Computed values

Task: estimate the r2SCAN meta-GGA result for the (001) facet of CaSiP2 (P41212) (2 P termination above Ca).
Answer: outer atoms move out from slab middle (P) 0.09 Å

Task: estimate the r2SCAN meta-GGA result for a self-trapped hole (STH) in Ga3AlP4 (P-43m) (remark: no self-trapped carrier was found).
Answer: trapping energy 0.00 eV

Task: estimate the r2SCAN with HSE06 band edges result for interstitial H in Cu6As4S9 (P1) (in the growth that favours it most).
Answer: formation energy with Fermi level at valence band top (charge +1) 1.15 eV and formation energy with Fermi level at valence band top (charge -1) 1.90 eV

Q: What does HSE06 hybrid DFT give for a N atom occupying a S lattice site (N_S) in Ag2BeGeS4 (I-4)?
A: The transition level above valence band (0/-1) is 0.52 eV and the transition level below conduction band (0/-1) is 2.14 eV.

Task: estimate the r2SCAN with HSE06 band edges result for a Se vacancy (V_Se) in chalcopyrite CGSe (defect formation energy minimized over growth conditions).
Answer: formation energy with Fermi level at valence band top (charge +2) 1.68 eV, formation energy with Fermi level at valence band top (charge +1) 2.65 eV, formation energy with Fermi level at valence band top (charge 0) 1.93 eV, formation energy with Fermi level at valence band top (charge -1) 3.02 eV and formation energy with Fermi level at valence band top (charge -2) 4.36 eV

Task: estimate the HSE06 hybrid DFT result for Ga on Sn's site next to a vacancy of Sn in alpha-SnO (P4/nmm).
Answer: binding energy (positive if they attract) (Fermi level at the valence band's top) 0.95 eV, binding energy (positive if they attract) (Fermi level at mid-gap) 0.73 eV, binding energy (positive if they attract) (Fermi level at the conduction band's bottom) 0.12 eV and binding energy (positive if they attract) (between neutral defects) 1.12 eV

Q: What does r2SCAN meta-GGA give for the (100) facet of magnesium tetraboride (Pnma) (MgB termination above 2 B)?
A: The outer atoms move out from slab middle (B) is -0.43 Å and the outer atoms move out from slab middle (Mg) is -0.51 Å.

Task: estimate the CCSD(T) embedded in RPA+ result for H migration by the interstitial mechanism in ZnS (zinc-blende, charge -1) (remark: this method missed its lab check).
Answer: migration barrier (in all three dimensions) 1.07 eV